Simulation summary

- β-trisilicon tetranitride [P6_3/m, hexagonal], Bi_Si defect, charge 0, spin 1/2, about Cs symmetry, nucleus: Bi with 4 N at 2.09 to 2.11 Å, part of the defect, 2.11 Å from the atom with the most spin: HSE06 (remark: this charge is never the stable one; the isotropic part lacks core polarization) Fermi contact hyperfine coupling of ²⁰⁹Bi 24879 MHz, b for ²⁰⁹Bi (A∥ = a + 2b) -38.5 MHz